{"formula": "regular Si-Si bond with added H near the interface of SiO2 on Si(001)", "case": "at a depth of 0.2 Å in amorphous SiO2 from interface 2", "xc": "DFT-HSE06", "remark": "one site in one model; the passivant doesn't stay bonded at the defect; the defect moves or rebonds away from this site; this method missed its lab check", "Et − Ev (+1/-1), Si [eV]": 0.81}
{"formula": "Si4O5N2/Si(001) interface with a nearby nitrogen vacancy", "case": "distance to interface 2 = 3.7 Å, in a-Si4O5N2, Si coordination number 3", "xc": "DFT-r2SCAN", "remark": "one site in one model; one charge is only metastable; the defect moves or rebonds away from this site; the same calculation in HSE06 missed its lab check", "Et − Ev (+1/0), Si [eV]": 1.55, "Et − Ev (+1/-1), Si [eV]": 1.10}
{"formula": "Si3N4/Si(001) interface with a nearby nitrogen vacancy", "case": "distance to interface 2 = 4.3 Å, in a-Si3N4, Si coordination number 3", "xc": "DFT-HSE06", "remark": "one site in one model; this method missed its lab check", "Et − Ev (+1/0), Si [eV]": 0.61, "CTL (+1/0) depth below the Si CBM [eV]": 0.52, "(+1/0) charge transition level above the a-Si3N4 VBM [eV]": 2.14, "(+1/0) charge transition level below the CBM of amorphous Si3N4 [eV]": 2.31}
{"formula": "an O vacancy near the interface of HfO2/SiO2 on Si(001)", "case": "2.6 Å into the amorphous SiO2 from interface 3, the second interface of SiO2 with HfO2, at a site bonded to 1 Hf + 1 Si", "xc": "TASK", "remark": "one site in one model; a metastable level in HSE06; the same calculation in HSE06 missed its lab check", "Et − Ev (+2/+1), Si [eV]": 0.02, "Et − Ev (+1/0), Si [eV]": 0.17}
{"formula": "a Si dangling bond (backed by two Si and one O) near the interface of HfO2 on Si(001)", "case": "0.5 Å into the Si from interface 1, the upper (001) face of Si against HfO2", "xc": "DFT-r2SCAN", "remark": "one site in one model; one charge is only metastable; the same calculation in HSE06 failed its lab check", "Et − Ev (0/-1), Si [eV]": 0.78}